Calculations on a 3-atom manganese cluster supported on monolayer HfS2 in the 1T phase (lowest-energy 3D or upright configuration) with r2SCAN+rVV10 (remark: its magnetic state differs between methods) yield a minimum Mn–Mn distance within the cluster of 2.66 Å, a shortest adsorbate–S(surface) distance of 2.35 Å, a total Bader charge of the cluster of 1.73 e, a net Hirshfeld spin moment of the cluster of 3.9 μ_B and a cluster–support adhesion energy, E_adh (gas-phase cluster fixed in the adsorbed geometry as reference, positive for binding) of 4.59 eV. With r2SCAN+rVV10, we obtain for 4-atom Mn cluster on the Ag(111) surface (most stable flat-lying geometry) a minimum Mn–Mn distance within the cluster of 2.76 Å, a shortest adsorbate–Ag(surface) distance of 2.71 Å, a total Bader charge of the cluster of 1.47 e, a net Hirshfeld spin moment of the cluster of 0.5 μ_B and a cluster–support adhesion energy, E_adh (gas-phase cluster fixed in the adsorbed geometry as reference, positive for binding) of 6.34 eV.